DFT results

We ran TASK on O-vacancy defect near the interface between HfO2 and Ge(001) (amorphous HfO2 side, 5.7 Å from Ge/HfO2 interface 1 at the upper Ge(001) face, site coordinated to 3 Hf) (remark: one site in one model; shallow levels aren't counted; a lower structure may be missing) and found that its stable charge across the gap of Ge is 2 e.
We ran r2SCAN on Ge_3≡Ge• with added F near the interface of nitrided GeO2 on Ge(001) (z = 0.9 Å into Ge, with z = 0 at interface 2) (remark: one site in one model; shallow levels aren't counted; a lower structure may be missing) and found that its stable charge across the gap of Ge is 0.00 e.